DFT results

Q: What does HSE06 give for N on O's site near the interface of SiO2 on the polar faces of GaN (2.6 Å into the amorphous SiO2 from interface 2, the N face, (000-1), of GaN against SiO2, at a site bonded to 2 Si) (remark: one site in one model; this method missed its lab check)?
A: The transition level above valence band of GaN (+1/0) is 1.27 eV, the transition level below conduction band of GaN (+1/0) is 1.94 eV, the transition level above valence band of amorphous SiO2 (+1/0) is 2.31 eV, the transition level below conduction band of amorphous SiO2 (+1/0) is 5.16 eV, the transition level above valence band of GaN (0/-1) is 2.14 eV and the transition level below conduction band of GaN (0/-1) is 1.07 eV.